Calculated properties

OsO2 [Pa-3], r2SCAN structure by LAK -> ρλ at constant λ 15.0 ×10⁻¹⁶ Ω m²
gaseous MoCp(OH), name: (cyclopentadienyl)(hydroxo)molybdenum by binary-encounter-Bethe (BEB) theory on Hartree-Fock orbitals with an ωB97M-V threshold (remark: not checked against measurements; Hartree-Fock's electronic state may differ from DFT's) -> electron-impact TICS at 50 eV 17.2 Å², electron-impact TICS at 70 eV 18.2 Å², electron-impact TICS at 100 eV 17.7 Å², electron-impact TICS at 200 eV 14.2 Å², electron-impact TICS at 500 eV 8.41 Å², electron-impact TICS at 1000 eV 5.12 Å²
reaction IrCl(CO)3(g) + e⁻ → IrCl(CO)2(g) + CO⁺(g) + 2e⁻ by ωB97M-V//ωB97X-D3(BJ) (remark: not checked against measurements) -> thermodynamic threshold energy at 0 K 15.68 eV
Nb [Im-3m, no. 229], carbon interstitial, energetically preferred site, C with 6 neighboring Nb by DFT (r2SCAN) -> QTAIM atomic charge q(C) -1.82 e, C Bader volume 10.7 Å3
hydroxylated (111) surface of bixbyite In2O3 with a bridging OH density of 3.4 nm⁻², band of the bend of OH bonded to Hf and In (the lower in wavenumber of 2 such; one mode per cell) at the reacting site after the step O-H* + HfCl4 → O-HfCl3* + HCl, in-plane cell area of 1.8 nm² by rev-vdW-DF2 (remark: not checked against measurements; noisy force constants; the product may have lower forms) -> IR intensity per cell from the dynamic dipole normal to the surface 0.1 km/mol
(111) face of germanium capped with hydrogen atoms, reaction Si3H8(g) + H* → Si2H5* + SiH4(g) (exchange with a surface group; the molecule's Si atom gives one of its own H atoms to the leaving group, and takes the surface's) at a surface Ge atom, A = 1.25 nm² per surface cell by r²SCAN+rVV10 -> transition-state interatomic distance of the Si–Ge bond made in the reaction 3.49 Å, distance between Si and H at the transition state, the shorter of two bonds the reaction forms 1.63 Å, distance between Si and H at the transition state, the longer of two bonds the reaction forms 2.17 Å, TS bond length of the Si–Si bond that is cleaved 2.76 Å, d(Si–H) at the TS (bond cleaved) 1.66 Å, d(Ge–H) at the TS (bond cleaved) 1.57 Å
gas-phase dissociation PH2(OMe) → PH2 + OCH3 by ωB97M-V//ωB97X-D3(BJ) (remark: not checked against measurements) -> bond dissociation energy at 0 K 3.37 eV
fluorinated α-Al2O3(0001), with 15.3 F per nm², reaction Al(CH3)2* + F* → Al vacancy + AlF(CH3)2(g) at a top Al atom (originally bonded to 3 O and 3 F), 1.37 nm² cell by r²SCAN+rVV10 (remark: not checked against measurements) -> E_des of the etch product 2.34 eV